First-principles data

| crystal | symmetry | system | theory | theoretical min. direct gap [eV] |
|---|---|---|---|---|
| MgSO<sub>4</sub> (1 1 0) | #141 | 7.0 Å film | HISS | 8.051 |